| crystal | symmetry | case | functional | proportion of the vibrational mode's kinetic energy localised on the carbon of the defect | mode kinetic energy fraction on O at 1.43 Å from the defect C atom (higher value of 2 such neighbors) | fractional contribution to the mode's kinetic energy from the smaller contributor of 2 oxygen atoms 1.43 Å from the defect's carbon | angle of the mode eigenvector to the crystallographic c axis at the defect's carbon atom [°] |
|---|---|---|---|---|---|---|---|
| alpha-quartz SiO2 | P3221 | C on Si's site next to interstitial Li, charge +1, C2 symmetry, local vibrational mode: the highest of 3, in a phonon gap | DFT (r2SCAN) | 0.51 | 0.11 | 0.11 | 90 |